Calculated properties

Task: estimate the MACE-MPA-0 (machine-learned potential) result for MgCd3Se2S2 in Cmm2 (1 + 1 superlattice).
Answer: K0 46 GPa